{"compound": "CoAlCl₆ (cobalt aluminum chloride)", "system": "Ge incorporated on the Co sublattice (GeCo) in a sheet, substitution level 1/4", "method": "r²SCAN+rVV10", "remark": "doubtful: the cells may be in different spin or electronic states, so their differences needn't come from the stated change", "total spin moment per cell [Bohr magnetons]": 11, "maximum site-projected spin moment [Bohr magnetons]": 2.851}
{"compound": "CsRbTeF6", "space_group": "P3", "system": "neutral F interstitial, 27-atom cell", "method": "r²SCAN+D3(BJ)-ATM", "total spin moment per cell [Bohr magnetons]": 1, "maximum site-projected spin moment [Bohr magnetons]": 0.188}
{"compound": "ε-MoO₃", "system": "Y incorporated on the Mo sublattice (YMo), substitution level 1/8", "method": "HLE17", "remark": "doubtful", "total spin moment per cell [Bohr magnetons]": 1, "maximum site-projected spin moment [Bohr magnetons]": 1.444}
{"compound": "Y₃BiO₇ (yttrium bismuth oxide)", "space_group": "No. 2", "system": "Ge incorporated on the Bi sublattice (GeBi) (site 2 of 2), substitution level 1/4", "method": "PBEsol", "total spin moment per cell [Bohr magnetons]": 1, "maximum site-projected spin moment [Bohr magnetons]": 0.129}
{"compound": "In₃AlN₄ (indium aluminum nitride)", "space_group": "No. 25", "system": "neutral vacant Al site (VAl), simulation box of 32 atoms", "method": "mTASK", "total spin moment per cell [Bohr magnetons]": 3, "maximum site-projected spin moment [Bohr magnetons]": 0.608}
{"compound": "YBiCl6", "space_group": "C2", "system": "S substituting for Cl (site 2 of 3), 1 in 24", "method": "optB88-vdW", "total spin moment per cell [Bohr magnetons]": 1, "maximum site-projected spin moment [Bohr magnetons]": 0.508}
{"compound": "Ba₃Mn₂WO₉ (barium manganese tungsten oxide)", "space_group": "No. 164", "system": "neutral Li interstitial (Liᵢ), simulation box of 30 atoms", "method": "r²SCAN+rVV10", "total spin moment per cell [Bohr magnetons]": 17, "maximum site-projected spin moment [Bohr magnetons]": 3.742}
{"compound": "Zr₂MoB₆ (zirconium molybdenum boride)", "space_group": "No. 191", "system": "Ti incorporated on the Zr sublattice (TiZr), substitution level 1/12", "method": "r2SCAN", "remark": "doubtful: the cells may be in different spin or electronic states, so their differences needn't come from the stated change", "total spin moment per cell [Bohr magnetons]": 0.002}
{"compound": "HfZrSSe₃", "space_group": "No. 156", "system": "neutral vacant S site (VS) (next to 3 Zr), simulation box of 48 atoms", "method": "r²SCAN+D3(BJ)", "remark": "doubtful: the moment doesn't fit the electron count, so bands are partly filled on this k-mesh", "total spin moment per cell [Bohr magnetons]": 1.125, "maximum site-projected spin moment [Bohr magnetons]": 0.126}
{"compound": "Cs₃Bi₂Cl₉ (cesium bismuth chloride)", "space_group": "No. 150", "system": "Cd incorporated on the Bi sublattice (CdBi), substitution level 1/4", "method": "HSE06", "remark": "doubtful", "total spin moment per cell [Bohr magnetons]": 1}
{"compound": "B6P2AsSb3", "space_group": "P3m1", "system": "neutral Sb vacancy (site 1 of 3), 48-atom cell", "method": "PBEsol+SOC", "total spin moment per cell [Bohr magnetons]": 0.945, "maximum site-projected spin moment [Bohr magnetons]": 0.241, "maximum absolute m_orb over all atomic sites [Bohr magnetons]": 0.000}
{"compound": "K₂SO₃", "space_group": "No. 164", "system": "Ba incorporated on the K sublattice (BaK) (site 3 of 3), substitution level 1/12", "method": "HISS", "total spin moment per cell [Bohr magnetons]": 1, "maximum site-projected spin moment [Bohr magnetons]": 0.156}
{"compound": "Cu₂WO₅ (copper tungsten oxide)", "space_group": "No. 12", "system": "N incorporated on the O sublattice (NO) (4-fold site), substitution level 1/20", "method": "r2SCAN", "total spin moment per cell [Bohr magnetons]": 5, "maximum site-projected spin moment [Bohr magnetons]": 0.679}
{"compound": "Li₂InGaSe₄ (lithium indium gallium selenide)", "space_group": "No. 82", "system": "Pb incorporated on the Ga sublattice (PbGa), substitution level 1/5", "method": "BEEF-vdW", "total spin moment per cell [Bohr magnetons]": 0.999, "maximum site-projected spin moment [Bohr magnetons]": 0.125}
{"compound": "CaHf2Ni9", "space_group": "C2/m", "system": "Pt substituting for Ni (site 2 of 3), 1 in 27", "method": "AM05", "remark": "doubtful", "total spin moment per cell [Bohr magnetons]": 0.006}
{"compound": "LiH₂OCl", "space_group": "No. 51", "system": "Se incorporated on the Cl sublattice (SeCl), substitution level 1/8", "method": "PBEsol", "total spin moment per cell [Bohr magnetons]": 1, "maximum site-projected spin moment [Bohr magnetons]": 0.420}